Calculated properties

We ran HSE06 on a nearest-neighbor Al_Ga–Li_Ga pair in gallium nitride (charge -1, spin 1/2, about C1 symmetry, nucleus: Ga with 4 N at 1.93 to 1.97 Å, 1.94 Å from the atom with the most spin) (remark: the isotropic part lacks core polarization) and found that its gallium-69 hyperfine parameter along the principal axis of weakest coupling is -93.1 MHz, its ⁶⁹Ga A-tensor eigenvalue of intermediate magnitude is -93.6 MHz and its ⁶⁹Ga A-tensor eigenvalue of largest magnitude is -94.5 MHz.